formula; space group; theory; result
Mg3Pd2PtIn3; P-62m; r2SCAN meta-GGA; "abs. cross section per particle volume (small sphere in water, 400–700 nm) 20 μm²/μm³; abs. cross section per particle volume (small sphere in water, 700–1350 nm) 3.6 μm²/μm³"
Mg4VPd15; P4/mmm; r2SCAN meta-GGA; "mean Mg Bader volume 5.4 Å³; mean V Bader volume 10.0 Å³; mean Pd Bader volume 18.0 Å³"
orthorhombic La6In5Sn; Cmmm; r2SCAN meta-GGA; "abs. cross section per particle volume (small sphere in water, 400–700 nm) 19 μm²/μm³; abs. cross section per particle volume (small sphere in water, 700–1350 nm) 4.0 μm²/μm³"
cubic Sc2PdGe; Fm-3m; r2SCAN meta-GGA; enthalpy of formation -0.8 eV atom⁻¹